## NiTi<sub>3</sub> (Pm-3n, cubic), point defect Zn<sub>Ni</sub>, 1 out of 8
rev-vdW-DF2 results
electronic density of states near the Fermi level (within about 0.4 eV): 1.338 states/eV per atom